DFT results

Crystal, Space group, Case, Method, Result
PtHg2, P4/mmm, "(111) surface, PtHg2 termination above PtHg2", r2SCAN, "surface relaxation Δz of the outer Pt atoms (relative to the slab center, outward positive) -0.19 Å; surface relaxation Δz of the outer Hg atoms (relative to the slab center, outward positive) 0.16 Å"
MnGa2F6, C2/c, "(010) surface, ending in 2 F over 2 F", r2SCAN+U, "surface relaxation Δz of the outer F atoms (relative to the slab center, outward positive) 0.07 Å"
YAgSn2Se4, P2/m, "(100) surface, half a plane of YSn termination above 2 Se", r2SCAN+rVV10, "surface relaxation Δz of the outer Y atoms (relative to the slab center, outward positive) -2.01 Å; surface relaxation Δz of the outer Sn atoms (relative to the slab center, outward positive) 0.39 Å"
rock-salt BaO, Fm-3m, "(100) surface, ending in BaO over BaO", r2SCAN, "surface relaxation Δz of the outer O atoms (relative to the slab center, outward positive) -0.18 Å; surface relaxation Δz of the outer Ba atoms (relative to the slab center, outward positive) -0.03 Å"
SrNi2B2, Cmcm, "(001) surface, half a plane of Sr termination above B", r2SCAN, "surface relaxation Δz of the outer Sr atoms (relative to the slab center, outward positive) -0.19 Å"
Zn5Te4S, Imm2, "(100) surface, ending in Zn5Te4S over Zn5Te4S", r2SCAN+rVV10, "surface relaxation Δz of the outer S atoms (relative to the slab center, outward positive) -0.23 Å"
NbV2B4, Immm, "(001) surface, V termination above B", r2SCAN, "surface relaxation Δz of the outer V atoms (relative to the slab center, outward positive) -0.08 Å"
Pd5S2, C2/c, "(110) surface, S termination above Pd", r2SCAN, "surface relaxation Δz of the outer S atoms (relative to the slab center, outward positive) -0.06 Å"
Ba4YPt3O12, C2/m, "(010) surface, 2 O termination above 2 O and Ba4YPt3O4", r2SCAN, "surface relaxation Δz of the outer O atoms (relative to the slab center, outward positive) -0.21 Å"
LaZn2AlGe, P4/nmm, "(100) surface, LaZn2AlGe termination above LaZn2AlGe", r2SCAN, "surface relaxation Δz of the outer La atoms (relative to the slab center, outward positive) -0.10 Å; surface relaxation Δz of the outer Zn atoms (relative to the slab center, outward positive) 0.09 Å; surface relaxation Δz of the outer Al atoms (relative to the slab center, outward positive) 0.01 Å; surface relaxation Δz of the outer Ge atoms (relative to the slab center, outward positive) 0.03 Å"
SrPdSi, P213, "(100) surface, Si termination above Sr", r2SCAN, "surface relaxation Δz of the outer Si atoms (relative to the slab center, outward positive) -0.07 Å"
Fe8Al2Si, C2/m, "(112) surface, Fe8Al2Si termination above Fe8Al2Si", r2SCAN, "surface relaxation Δz of the outer Al atoms (relative to the slab center, outward positive) 0.11 Å; surface relaxation Δz of the outer Si atoms (relative to the slab center, outward positive) 0.00 Å"
Y3Mg3Ir2Pt, P-62m, "(10-10) surface, ending in Y over Ir", r2SCAN, "surface relaxation Δz of the outer Y atoms (relative to the slab center, outward positive) -0.11 Å"
TiNbSbO6, P-1, "(010) surface, O termination above O and O", r2SCAN, "surface relaxation Δz of the outer O atoms (relative to the slab center, outward positive) 0.10 Å"
Li2AuSn2, I41/amd, "(101) surface, Li termination above Au", r2SCAN, "surface relaxation Δz of the outer Li atoms (relative to the slab center, outward positive) -0.41 Å"
Zr3AlC2 MAX phase, -, "(10-10) surface, half a plane of ZrAl termination above ZrC", r2SCAN, "surface relaxation Δz of the outer Zr atoms (relative to the slab center, outward positive) -0.22 Å; surface relaxation Δz of the outer Al atoms (relative to the slab center, outward positive) -1.38 Å"
FeB-type TiSi, Pnma, "(210) surface, Si termination above Ti", r2SCAN, "surface relaxation Δz of the outer Si atoms (relative to the slab center, outward positive) 0.11 Å"
lecontite (NH4NaSO4·2H2O), -, "(100) surface, O (out of NaO) termination above half a plane of H, Na (out of NaO), O, NH3SO, H2O3, 2 H, 2 H, H2O3, NH3SO, O, NaO, 2 H, NaO and O", r2SCAN+rVV10, "surface relaxation Δz of the outer O atoms (relative to the slab center, outward positive) -0.52 Å"
gamma-Ni31Si12, -, "(10-10) surface, Ni termination above Ni2Si", r2SCAN, "surface relaxation Δz of the outer Ni atoms (relative to the slab center, outward positive) -0.34 Å"
La3Ni2In3, C2/m, "(20-1) surface, half a plane of La termination above In", r2SCAN, "surface relaxation Δz of the outer La atoms (relative to the slab center, outward positive) -0.05 Å"
C12H22CaO14, C2, "(201) surface, H (out of HO) termination above O, HO (out of H3O), H2C2, 2 H (out of H3O), HC2, O (out of HO) and O", r2SCAN+rVV10, "surface relaxation Δz of the outer H atoms (relative to the slab center, outward positive) -0.18 Å"
Nb4CoP, P4/mcc, "(100) surface, half a plane of P termination above Nb", r2SCAN, "surface relaxation Δz of the outer P atoms (relative to the slab center, outward positive) -0.21 Å"
CrH16C8O2Br2, P-1, "(001) surface, half a plane of H termination above half a plane of H and C", r2SCAN+rVV10, "surface relaxation Δz of the outer H atoms (relative to the slab center, outward positive) -0.02 Å"
olivine FePO4, -, "(010) surface, O termination above FePO2", r2SCAN+U, "surface relaxation Δz of the outer O atoms (relative to the slab center, outward positive) 0.02 Å"
VIrSi, Pnma, "(100) surface, V termination above Ir", r2SCAN, "surface relaxation Δz of the outer V atoms (relative to the slab center, outward positive) -0.23 Å"
RbCaFe4As4, P4/mmm, "(101) surface, ending in As over As and Fe", r2SCAN, "surface relaxation Δz of the outer As atoms (relative to the slab center, outward positive) -0.09 Å"
C5H5CoN5O3, P-1, "(001) surface, H termination above HO", r2SCAN+rVV10, "surface relaxation Δz of the outer H atoms (relative to the slab center, outward positive) -0.17 Å"
alpha-spodumene (LiAlSi2O6), -, "(11-1) surface, Li termination above O", r2SCAN, "surface relaxation Δz of the outer Li atoms (relative to the slab center, outward positive) -0.12 Å"
BaMo3O10, P21/c, "(001) surface, O termination above O and Ba", r2SCAN, "surface relaxation Δz of the outer O atoms (relative to the slab center, outward positive) -0.09 Å"
Ho7PtI12, R-3, "(10-10) surface, ending in I over I, I, Ho, I, Ho, I, I, Ho and HoPt", r2SCAN+rVV10, "surface relaxation Δz of the outer I atoms (relative to the slab center, outward positive) -0.03 Å"
Mn3B4, Immm, "(001) surface, Mn termination above B", r2SCAN, "surface relaxation Δz of the outer Mn atoms (relative to the slab center, outward positive) 0.03 Å"
Rh3Ga5, P-1, "(01-1) surface, half a plane of Ga termination above 2 Ga and Rh", r2SCAN, "surface relaxation Δz of the outer Ga atoms (relative to the slab center, outward positive) -0.38 Å"